Calculated properties

We ran GGA-PBEsol on the (11-20) surface of HfPdNiAl [P-6m2] (6.2 Å film) and found that its density of states within about 0.2 eV of the Fermi level is 0.837 states/eV per atom.

When the (100) surface of monoclinic W-Al compound W3Al8 [C2/m] (13.4 Å slab) is calculated with EV93, the density of states within about 0.2 eV of the Fermi level is 0.459 states/eV per atom.

We ran r2SCAN+rVV10 on the (110) surface of cubic Sc-Hf-Ru-Co compound ScHfRuCo [F-43m] (6.7 Å slab) and found that its surface energy is 2.5 J/m².

When InAl5 [P4/mmm] is calculated with r2SCAN+rVV10, the volume is 17 Å³ per atom.

When the (11-20) surface of hexagonal barium palladium phosphide (BaPdP) [P6_3/mmc] (8.3 Å slab) is calculated with r2SCAN+SOC, the work function is 3.1 eV.

We ran GGA-PBEsol on Ni substituting for Pt (12-fold site) in Pt5Sn2 [P4/mmm] (1 in 20) and found that its density of states within about 0.4 eV of the Fermi level is 0.311 states/eV per atom.

When the (010) surface of monoclinic manganese iron sulfide (MnFeS3) [P2_1/m] (6.5 Å slab) is calculated with PBEsol+DMFT, the largest lasting moment of a d shell in the paramagnet is 1.452 μB, the largest instantaneous moment of a d shell is 2.346 μB and the mass enhancement of the quasiparticles is 2.345.

We ran r2SCAN+rVV10 on neutral Sn_Si (site 1 of 2) in orthorhombic tin silicide (Sn3Si2) [Imma] (30-atom cell, Sn-rich growth conditions) and found that its defect formation energy is 0.1 eV.